DFT results

Task: estimate the r2SCAN+rVV10 result for the reaction Si-C + H2O → Si-OH + H-C of one molecule with one Si-C bond in hydrogenated amorphous SiCN with 39 atomic percent hydrogen (simulated as Si36N22C28H54) (cleavage of one 1.91 Å bond chosen for a low-lying transition state, between an attacked Si bonded to 1 N and 3 C and a leaving C bonded to 4 Si at 99°, 102° and 108° to the cleaved bond) (remark: the glass is a bond-switching model; other bonds change too; the highest of 3 saddles; rough, as the saddle's unstable mode wasn't resolved).
Answer: zero-point energy (ZPE) contribution to the transition state energy, referenced to the isolated molecule and the empty glass 0.09 eV

Q: What does r2SCAN+rVV10 give for the reaction Si-O + H2O → Si-OH + H-O of one molecule with one Si-O bond in ordinary-density a-SiO2 constructed with a bond-switching algorithm (for cleavage of one 1.62 Å bond selected for a low transition-state energy, where the attacked Si has 4 O neighbors and the departing O has 2 Si neighbors, with an Si–O–Si angle of 122°) (remark: the glass is a bond-switching model; the attacked bond doesn't fully break)?
A: The zero-point energy (ZPE) contribution to the transition state energy, referenced to the isolated molecule and the empty glass is 0.00 eV and the ΔZPE of reaction (vs. free molecule + bare glass) is 0.13 eV.

Q: What does r2SCAN+rVV10 give for the reaction Si-O + HBr → Si-Br + H-O of one molecule with one Si-O bond in Si2N2O glass (site selected as typical, Si–O distance 1.6 Å, first shell of 3 O and 1 N for the attacked Si and 2 Si for the leaving O, Si–O–Si = 145°) (remark: a learned potential made the glass; other bonds change too; the attacked bond doesn't fully break)?
A: The zero-point energy (ZPE) contribution to the transition state energy, referenced to the isolated molecule and the empty glass is 0.15 eV and the ΔZPE of reaction (vs. free molecule + bare glass) is 0.16 eV.

Q: What does r2SCAN+rVV10 give for the reaction Si-N + H2O → Si-OH + H-N of one molecule with one Si-N bond in Hf2Si2O5N2 glass (cleavage of one typical 1.7 Å bond between the attacked Si (bonded to 2 O, 2 N) and N (bonded to 3 Si, at 122° and 123° to the cleaved bond)) (remark: a learned potential made the glass; other bonds change too; the highest of 2 saddles; rough, as the saddle's unstable mode wasn't resolved; the attacked bond doesn't fully break; a higher saddle may lie on the way)?
A: The zero-point energy (ZPE) contribution to the transition state energy, referenced to the isolated molecule and the empty glass is 0.07 eV.

Task: estimate the r2SCAN+rVV10 result for the reaction Zr-O + H2O → Zr-OH + H-O of one molecule with one Zr-O bond in Zr2Al2O7 glass (one representative bond, d(Zr–O) = 2.06 Å, forming ∠Zr–O–Zr = 111° and 121°, attacked Zr bound to 8 O, leaving O to 3 Zr) (remark: a learned potential made the glass; other bonds change too; the highest of 2 saddles; rough, as the saddle's unstable mode wasn't resolved; the attacked bond doesn't fully break; a higher saddle may lie on the way).
Answer: zero-point energy (ZPE) contribution to the transition state energy, referenced to the isolated molecule and the empty glass 0.11 eV